DFT results

Within RPBE ΔSCF on r2SCAN+rVV10 geometries, a surface Ru atom (bonded to 9 Ru, and to O of the adsorbate; level with the adsorbate-free surface's top heavy atom; one of 3 alike) beside intact adsorbed O2 on adsorbate-free Ru (0001) facet (at a coverage of 0.99/nm²) (remark: at best metastable, as a reacted form is lower) is found to have a core-level Ru 3d5/2 binding energy (from the Fermi level, calibrated to one measured line) of 279.81 eV and a core-level Ru 3d5/2 binding-energy shift (relative to the substrate's own line) of -0.19 eV.